Calculated properties

the reaction CH2NH* → CHNH* + H* on Al-terminated Al3Ta(110); optB88-vdW//rev-vdW-DF2 (remark: the same calculation in rev-vdW-DF2 missed its lab check); activation barrier from the adsorbed reactant: 1.03 eV; energy of the transition state relative to the gas-phase reactant: -0.55 eV
initially bare In2O3(111) slab in the bixbyite structure with 10.1 O/nm² removed and 2 F added in place of each, surface unit cell of 1.78 nm²; r2SCAN+rVV10 (remark: a rebuilt layer, which a real surface needn't reach); mean Bader charge before the modification (surface In bonded to 2 F of the added atoms): 1.93 e; mean Bader charge after the modification (surface In bonded to 2 F of the added atoms): 2.02 e; mean length of the intact back bonds to O before the modification (surface In bonded to 2 F of the added atoms): 2.182 Å; mean length of the intact back bonds to O after the modification (surface In bonded to 2 F of the added atoms): 2.179 Å
the reaction SiHOCH(CH2N(CH3)2)(CH3)* → SiOCH(CH2N(CH3)2)(CH3)* + H* on Ni/Si-terminated NiSi(010) (axes b < a < c); harmonic transition-state theory on r2SCAN+rVV10//rev-vdW-DF2 (remark: the same calculation in rev-vdW-DF2 missed its lab check on barriers; the surface itself rearranges; the barrier may be too low, as DFT didn't follow the whole path); log10 of the forward rate constant in s⁻¹ (200 °C): 6.1; log10 of the forward rate constant in s⁻¹ (300 °C): 7.4; log10 of the forward rate constant in s⁻¹ (400 °C): 8.3; log10 of the backward rate constant in s⁻¹ (300 °C, per site at unit coverages): 4.6
H loss from cyclo[CH2CH2CH2CH2CH2CH2]* to the surface, giving cyclo[CH2CH2CH2CH2CH2CH]* + H*, on Ir(111); harmonic transition-state theory on optB88-vdW//rev-vdW-DF2 (remark: the same calculation in rev-vdW-DF2 missed its lab check on barriers); log10 of the forward rate constant in s⁻¹ (200 °C): 6.1; log10 of the forward rate constant in s⁻¹ (300 °C): 7.4; log10 of the forward rate constant in s⁻¹ (400 °C): 8.2; log10 of the backward rate constant in s⁻¹ (300 °C, per site at unit coverages): 6.9; log10 of the reaction probability per collision from the gas (300 °C): -1.1